compound & space group & method & formation energy [eV per atom] \\
\hline
monoclinic sodium copper aluminum telluride NaCuAl$_2$Te$_4$ & P2$_1$/m, monoclinic & r2SCAN+rVV10 & -0.54 \\
monoclinic cobalt nickel silicide CoNiSi & C2/m, monoclinic & DFT-r2SCAN & -0.35 \\
LiLuMo2O8 & I-4 & DFT-HSE06 & -2.39 \\
Zn10Si9P16Te4 & I-4 & r2SCANh & -0.38 \\
tetragonal intermetallic Mo$_2$CuIn$_8$ & P4/mmm, tetragonal & DFT-r2SCAN & -0.04 \\
cubic lanthanum platinum phosphide LaPtP & P2$_1$3, cubic & DFT-r2SCAN & -1.48 \\
trigonal Sn$_2$As$_2$S$_5$ & P$\bar{3}$m1, trigonal & DFT-r2SCAN & -0.16 \\
cubic intermetallic Ru$_2$HfGa & Fm$\bar{3}$m, cubic & DFT-r2SCAN & -0.64 \\
tetragonal MgAl$_2$GeAs$_4$ & I$\bar{4}$, tetragonal & r2SCANh & -0.48 \\
orthorhombic gold silicide AuSi$_2$ & Pbca, orthorhombic & rev-vdW-DF2 & 0.09 \\
LiPtHg & F-43m & r2SCAN+rVV10 & -0.14 \\
rhombohedral MoAl$_2$As$_2$S$_2$ & R3m, rhombohedral & DFT-r2SCAN & -0.77 \\